First-principles data

gaseous CF3CHO, 10 Pa in 100 Pa of N2 | unimolecular rate theory on ωB97M(2)//PBE0-D3(BJ) (remark: the same calculation in ωB97M-V missed its lab check on main-group rates; faster routes may be missing) | log10 of the upper limit to the total single-step unimolecular decomposition rate in s⁻¹ at 100 °C -29.9 | log10 of the upper limit to the total single-step unimolecular decomposition rate in s⁻¹ at 200 °C -20.1 | log10 of the upper limit to the total single-step unimolecular decomposition rate in s⁻¹ at 300 °C -13.8 | log10 of the upper limit to the total single-step unimolecular decomposition rate in s⁻¹ at 400 °C -9.5 | temperature at which the upper bound on the total single-step unimolecular decomposition rate constant reaches 0.01 s⁻¹ 715 °C